First-principles data

## ordered Ba0.5Ca1.5Ag2SeTeF2 (space group I4mm, tetragonal)
GGA-PBEsol results
energy of mixing from Ba2Ag2SeTeF2 and Ca2Ag2SeTeF2 in the P4mm structure: 11.34 meV/atom